{"formula": "Ce(SH)2Cl", "sg": "P21/m", "xc": "r2SCAN meta-GGA", "minimum H–S interatomic distance [Å]": 1.34, "minimum Ce–Cl interatomic distance [Å]": 2.97}
{"formula": "SrAg10Ga2", "sg": "Fmmm", "xc": "r2SCAN meta-GGA", "smallest silver–silver separation d_min [Å]": 2.69, "smallest gallium–gallium separation d_min [Å]": 2.69, "minimum Ag–Ga interatomic distance [Å]": 2.72, "minimum Sr–Ag interatomic distance [Å]": 3.37}
{"formula": "triclinic C6H17AsN2O5", "sg": "P-1", "xc": "r2SCAN+rVV10", "minimum H–O interatomic distance [Å]": 0.99, "minimum H–N interatomic distance [Å]": 1.07, "minimum C–H interatomic distance [Å]": 1.09, "minimum C–N interatomic distance [Å]": 1.47, "minimum As–O interatomic distance [Å]": 1.65}
{"formula": "rhombohedral Zn2GaAl4", "sg": "R-3m", "xc": "r2SCAN meta-GGA", "minimum Zn–Al interatomic distance [Å]": 2.77, "smallest gallium–gallium separation d_min [Å]": 2.81}
{"formula": "monoclinic HgPtCl6", "sg": "C2/c", "xc": "r2SCAN+rVV10", "minimum Pt–Cl interatomic distance [Å]": 2.31, "minimum Hg–Cl interatomic distance [Å]": 2.70}
{"formula": "triclinic Y3PdAg", "sg": "P-1", "xc": "r2SCAN meta-GGA", "smallest silver–silver separation d_min [Å]": 2.82, "minimum Y–Pd interatomic distance [Å]": 2.83}
{"formula": "tetragonal ReNCl4", "sg": "I4", "xc": "r2SCAN+rVV10", "minimum Re–N interatomic distance [Å]": 1.67, "minimum Re–Cl interatomic distance [Å]": 2.29}
{"formula": "trigonal RbLiPbF6", "sg": "P-31c", "xc": "r2SCAN meta-GGA", "minimum Li–F interatomic distance [Å]": 2.05, "minimum Pb–F interatomic distance [Å]": 2.08, "minimum Rb–F interatomic distance [Å]": 2.82}
{"formula": "monoclinic C7H5AgN4", "sg": "P21/c", "xc": "r2SCAN+rVV10", "minimum C–H interatomic distance [Å]": 1.08, "smallest nitrogen–nitrogen separation d_min [Å]": 1.31, "minimum C–N interatomic distance [Å]": 1.34, "smallest carbon–carbon separation d_min [Å]": 1.39, "minimum Ag–N interatomic distance [Å]": 2.25}
{"formula": "triclinic C19H14F3OP", "sg": "P-1", "xc": "r2SCAN+rVV10", "minimum C–H interatomic distance [Å]": 1.08, "minimum C–F interatomic distance [Å]": 1.34, "smallest carbon–carbon separation d_min [Å]": 1.39, "minimum P–O interatomic distance [Å]": 1.49}
{"formula": "CuNi2AsO6", "sg": "P1", "xc": "r2SCAN+U", "minimum As–O interatomic distance [Å]": 1.80, "minimum Ni–O interatomic distance [Å]": 1.88, "minimum Cu–O interatomic distance [Å]": 1.91}
{"formula": "tetragonal La2NiBi4", "sg": "P-4m2", "xc": "r2SCAN+rVV10", "minimum Ni–Bi interatomic distance [Å]": 2.59, "smallest bismuth–bismuth separation d_min [Å]": 3.21, "minimum La–Ni interatomic distance [Å]": 3.22}
{"formula": "SrPt2Ga4", "sg": "Pnma", "xc": "r2SCAN meta-GGA", "minimum Pt–Ga interatomic distance [Å]": 2.53, "minimum Sr–Ga interatomic distance [Å]": 3.07}
{"formula": "hexagonal Pu3Br3F5", "sg": "P-62m", "xc": "r2SCAN+rVV10", "minimum Pu–F interatomic distance [Å]": 2.37, "minimum Pu–Br interatomic distance [Å]": 2.89}
{"formula": "monoclinic Li2Sr2ZrS5", "sg": "C2/m", "xc": "r2SCAN meta-GGA", "minimum Li–S interatomic distance [Å]": 2.36, "minimum Zr–S interatomic distance [Å]": 2.53, "minimum Sr–S interatomic distance [Å]": 2.95}
{"formula": "monoclinic Mn3In2Cl8", "sg": "C2/m", "xc": "r2SCAN+U+rVV10", "minimum Mn–Cl interatomic distance [Å]": 2.51, "minimum In–Cl interatomic distance [Å]": 2.98}
{"formula": "Rb2NaIrCl6", "sg": "P-3m1", "xc": "r2SCAN+rVV10", "minimum Ir–Cl interatomic distance [Å]": 2.37, "minimum Na–Cl interatomic distance [Å]": 2.69, "minimum Rb–Cl interatomic distance [Å]": 3.38}
{"formula": "cubic ScRuRhSb", "sg": "F-43m", "xc": "r2SCAN meta-GGA", "minimum Ru–Sb interatomic distance [Å]": 2.77, "minimum Sc–Rh interatomic distance [Å]": 2.77, "minimum Sc–Ru interatomic distance [Å]": 2.77}
{"formula": "Mg2PtSi", "sg": "P63/mmc", "xc": "r2SCAN meta-GGA", "minimum Pt–Si interatomic distance [Å]": 2.47, "smallest magnesium–magnesium separation d_min [Å]": 2.81}
{"formula": "orthorhombic CdP3", "sg": "Pmmn", "xc": "r2SCAN meta-GGA", "smallest phosphorus–phosphorus separation d_min [Å]": 2.19, "minimum Cd–P interatomic distance [Å]": 2.57}
{"formula": "SrRu2SiP", "sg": "I4mm", "xc": "r2SCAN meta-GGA", "minimum Ru–P interatomic distance [Å]": 2.32, "minimum Ru–Si interatomic distance [Å]": 2.35, "minimum Sr–P interatomic distance [Å]": 3.30}
{"formula": "orthorhombic (NH4)3Ta2(NH)3Cl7", "sg": "Cmcm", "xc": "r2SCAN+rVV10", "minimum N–H interatomic distance [Å]": 1.02, "minimum Ta–N interatomic distance [Å]": 1.93, "minimum H–Cl interatomic distance [Å]": 1.94, "minimum Ta–Cl interatomic distance [Å]": 2.42}
{"formula": "PdCuZn6", "sg": "C2/m", "xc": "r2SCAN meta-GGA", "minimum Cu–Zn interatomic distance [Å]": 2.46, "minimum Pd–Zn interatomic distance [Å]": 2.58, "smallest zinc–zinc separation d_min [Å]": 2.60}
{"formula": "monoclinic K2CeCu2S4", "sg": "C2/m", "xc": "r2SCAN meta-GGA", "minimum Cu–S interatomic distance [Å]": 2.31, "minimum Ce–S interatomic distance [Å]": 2.74, "minimum K–S interatomic distance [Å]": 3.20}